First-principles data

Q: What does scalar-relativistic r2SCAN give for an isolated neutral Os–Hg atom pair (lowest of the calculated electronic states)?
A: The excitation energy from the lowest to the next electron configuration found at 2 Å is 0.07 eV, the excitation energy from the lowest to the next electron configuration found at 2.2 Å is 0.01 eV, the excitation energy from the lowest to the next electron configuration found at 2.4 Å is 0.02 eV and the excitation energy from the lowest to the next electron configuration found at 2.6 Å is 0.05 eV.

Task: estimate the r2SCAN on PBEsol geometries result for randomly distributed N interstitials in IrAl (Pm-3m, #221) (11.8 per 100 host sites, initial site from a DFT search) (remark: the interstitials may not be on their most stable site; many interstitials left their starting site; not fully relaxed).
Answer: ΔE per interstitial when the relaxation is started instead from the site chosen by a machine-learned potential -0.05 eV

Q: What does HSE06 on r2SCAN geometries give for an O atom (bonded to 2 In and 1 Ga; 2.38 Å from the defect) at interstitial H (charge -1; as H on metal; nearest metals Ga at 1.7 Å, In at 1.8 Å, Ga at 2.7 Å, In at 3.1 Å and Ga at 3.3 Å) in amorphous In-Ga oxide (In:Ga = 1:1) (remark: such values missed their lab check; a learned potential made the glass; usually not the lowest form at this charge; includes a lasting rearrangement of the glass)?
A: The C_Q (e²qQ/h) of ¹⁷O is 5.15 MHz.

Q: What does LAK on r2SCAN geometries give for an O atom (neighbours Ga at 1.90 Å (which has 4 O), Zn at 2.10 Å (4 O), In at 2.22 Å (5 O), In at 2.26 Å (6 O); 2.76 Å from the defect) at an O vacancy (charge +2; the missing O was bonded to 2 In, 1 Ga and 1 Zn; nearest metals Zn at 2.2 Å, In at 2.3 Å, In at 2.3 Å, Ga at 2.9 Å and Ga at 3.2 Å) in amorphous mixed oxide of indium, gallium and zinc in the atomic proportions 1:3:2 (remark: such values missed their lab check; a learned potential made the glass)?
A: The C_Q (e²qQ/h) of ¹⁷O is 3.59 MHz and the quadrupolar asymmetry is 0.48.

Task: estimate the PBEsol at r2SCAN's lattice result for the V_Cd-F_Te associate in cubic cadmium telluride (charge state +1, Cs symmetry) (remark: the structure may be metastable in r2SCAN).
Answer: average F–Cd bond length (2 bonds of the defect F, 64-site supercell, single k-point) 2.196 Å

Q: What does r2SCAN+rVV10 give for La,Nb-codoped polar orthorhombic ZrO₂ (Pca2₁) with 6.25% La and 6.25% Nb on the cation sites (film orientation (001), biaxial strain +2%, one Zr₂₈La₂Nb₂O₆₄ SQS, switching path: uniform, via Pbcm, oxygen through the cation planes)?
A: The mean anion displacement relative to the cations is 0.778 Å and the average dynamical charge per anion along the switching path is -2.07 e.

Q: What does r2SCAN on HSE06 geometries give for Be on Hf's site in monoclinic HfO2 (P21/c) (charge -1, spin 1/2, about C1 symmetry, nucleus: O with 3 Hf at 2.05 to 2.10 Å, 2.83 Å from the atom with the most spin) (remark: this charge is never the stable one; in a test radical the isotropic part was over 25% off the all-electron value)?
A: The ¹⁷O isotropic hyperfine coupling constant is -4.91 MHz and the anisotropic ¹⁷O hyperfine coupling constant b (A∥ = a + 2b) is -3.28 MHz.

Q: What does TASK give for a near-interface interstitial H atom in the HfO₂-on-GaAs(110) stack (1.7 Å into the amorphous HfO2 from interface 2, the lower (110) face of GaAs against HfO2, bonded to 1 O at charge +1, bonded to 1 Ga + 1 Hf at charge -1) (remark: one site in one model; shallow levels aren't counted; its depth differs with its charge)?
A: The charge state with minimum formation energy at the GaAs VBM is 1 e and the stable charge state at the CBM of GaAs is -1 e.